Crystal & Symmetry & System & Theory & Remark & Result \\
\hline
BaPt$_2$Ag$_2$Au & Cccm, #66 & - & r2SCAN meta-GGA & - & volume per atom 21 Å³ per atom \\
CsGeClBr$_2$ & P4mm, #99 & - & DFT (PBEsol) & - & electron effective mass m* 0.10 mₑ \\
CuGeAsS & R3m, #160 & - & r2SCAN meta-GGA & - & volume per atom 20 Å³ per atom \\
Ca$_3$Zn & P4/mmm, #123 & - & SevenNet-l3i5 (machine-learned potential) & - & incompressibility 21 GPa \\
Y6PdPtZn4 & Pmmm & 1 + 1 superlattice & r2SCAN meta-GGA & - & DOS near E$_F$ (about ±0.4 eV) 0.612 states/eV per atom \\
SrCaTi$_2$O$_6$ & P4/mmm, #123 & superlattice with a 2 + 2 repeat & r2SCAN meta-GGA & doubtful: two programs disagree under PBEsol & extinction coefficient k at 193 nm 0.822 \\
Ti$_2$SeS & P$\bar{6}$m2, #187 & superlattice with a 1 + 1 repeat & r2SCAN meta-GGA & - & volume per atom 16 Å³ per atom \\
potassium sodium niobate & P4/mmm, #123 & superlattice with a 1 + 1 repeat & GW (G₀W₀@HSE06) & - & calculated band gap E$_g$ 3.1 eV \\
TiIrRhZn & F$\bar{4}$3m, #216 & - & PBEsol+DMFT & - & largest paramagnetic-state d-shell local moment at long times 0.008 μB; largest instantaneous d-electron local moment 1.537 μB; quasiparticle mass renormalisation 1.088 \\
MgY$_3$Al$_2$ & P4/mmm, #123 & - & r2SCAN+SOC & - & volume per atom 25 Å³ per atom \\
TaNbS$_4$ & P$\bar{3}$m1, #164 & superlattice with a 1 + 1 repeat & MN15-L & - & DOS near E$_F$ (about ±0.4 eV) 0.482 states/eV per atom \\
HfLi2Ag2Hg & Cm & - & PET-MAD-S 1.6 (machine-learned potential) & doubtful: it relaxed to a cell whose proportions differ from the given one's by over 8% & formation enthalpy 0.0 eV atom⁻¹ \\